Q: What does r2SCAN give for Sc3YO6 (R-3, rhombohedral)?
A: The ΔEf is -3.77 eV per atom.

Q: What does HSE06 give for AuPd2Sn2Sb (R-3m, rhombohedral) (remark: doubtful: it includes the strain energy of another functional's geometry)?
A: The ΔEf is -0.30 eV per atom.

Q: What does SCAN+rVV10 give for MgHfN2 (I41/amd, tetragonal)?
A: The ΔEf is -1.80 eV per atom.

Task: estimate the SCAN result for PbB2Se2S2 (C2, monoclinic) (remark: doubtful: it includes the strain energy of another functional's geometry).
Answer: ΔEf -0.42 eV per atom

Q: What does r²SCAN+D3(BJ) give for PbZnBr2I2 (C2/m)?
A: The ΔEf is -1.01 eV per atom.

Task: estimate the PBEsol result for LaIrAsO (P4/nmm, tetragonal).
Answer: ΔEf -1.89 eV per atom

Q: What does HSE06 give for Ba2ScBiO6 (Fm-3m, cubic) (remark: doubtful: it includes the strain energy of another functional's geometry)?
A: The ΔEf is -2.48 eV per atom.

Q: What does MACE-MPA-0 (machine-learned potential) give for Mo2W7 (P-3m1, trigonal)?
A: The ΔEf is 0.00 eV per atom.

Task: estimate the WC result for In2Au4SbBi (Fmmm, orthorhombic) (remark: doubtful: it includes the strain energy of another functional's geometry).
Answer: ΔEf 0.03 eV per atom

Task: estimate the WC result for CdZn4SSe4 (I-4m2, tetragonal).
Answer: ΔEf -0.63 eV per atom

Q: What does PBEsol give for MgZn3Se4 (Amm2, orthorhombic)?
A: The ΔEf is -0.75 eV per atom.

Task: estimate the vdW-DF-cx result for Rb2ThSnS4 (P2/m, monoclinic) (remark: doubtful: it includes the strain energy of another functional's geometry).
Answer: ΔEf -1.50 eV per atom

Task: estimate the MACE-MPA-0 (machine-learned potential) result for Sc3PdN (I4/mcm, tetragonal).
Answer: ΔEf -1.14 eV per atom

Task: estimate the vdW-DF3-opt1 result for PbGe2 (Imm2, orthorhombic).
Answer: ΔEf 0.21 eV per atom

Q: What does PBEsol give for ZrTi2CuGa2 (I4/mmm)?
A: The ΔEf is -0.39 eV per atom.

Task: estimate the PET-OMat-S (machine-learned potential) result for Cu2TlAlS4 (I-42m, tetragonal).
Answer: ΔEf -0.52 eV per atom